Calculated properties

When a Te-on-Br substitution (Te_Br) in HPbSeBr (C2/m) (sublattice concentration 1/6) is calculated with HSE06, the computed widest DOS gap near the Fermi level E_F is 1.707 eV, the computed energy gap between occupied and unoccupied states is 0.000 eV, the net magnetic moment of the simulation cell (spin only) is 1 Bohr magnetons and the max. atomic spin moment m_s is 0.406 Bohr magnetons. When an Ag-on-Ti substitution (Ag_Ti) in titanium niobium carbide TiNb₂C₂ (C2/c) (sublattice concentration 1/6) is calculated with OFR2, the DOS near E_F (about ±0.4 eV) is 0.467 states/eV per atom.